When manganese iron antimonide (Mn2FeSb) in Cmcm is calculated with r2SCAN, the volume is 16 Å³/atom.
We ran PBE on intermetallic Ho2Tl in P6_3/mmc and found that its volume is 28 Å³/atom.
We ran r2SCAN on barium copper uranium sulfide (Ba2Cu2US5) in C2/m and found that its volume is 23 Å³/atom.
When NaEuAu2 in Amm2 is calculated with r2SCAN, the volume is 26 Å³/atom.